DFT results

With r2SCAN+rVV10, we obtain for AgBSe2 (C2/c) an elastic constant C44 of 13.4 GPa, an elastic constant C55 of 32.5 GPa, an elastic constant C66 of 17.1 GPa, an elastic constant C15 of -19.5 GPa, an elastic constant C25 of -9.9 GPa and an elastic constant C35 of -30.7 GPa.
Calculations on C15H11ClO2 (#2) with r2SCAN+rVV10 yield an elastic constant C45 of -0.7 GPa, an elastic constant C46 of -0.5 GPa and an elastic constant C56 of 0.2 GPa.